compound; space group; system; method; remark; result
La5FeAg2; -; (010) film, about 12 Å thick (on the ordered crystal's own axes), with Y for the outermost La; HSE12s; -; density of states within about 0.2 eV of the Fermi level 0.828 states/eV per atom
Ca3Mg4La; P4/mmm; (110) surface, 5.5 Å film; HSE; -; theoretical band gap 0.00 eV
Fe2CoRu5Ga8; I4/mmm; -; BEEF-vdW; -; magnetic moment 0.26 μB per atom
MgCd4Se2Te3; Cm; neutral Cd vacancy (next to 4 Te), 30-atom cell; r²SCAN+rVV10; doubtful: the moment doesn't fit the electron count, so bands are partly filled on this k-mesh; "net spin moment of the cell 0.749 μB; largest spin moment on one atom 0.121 μB"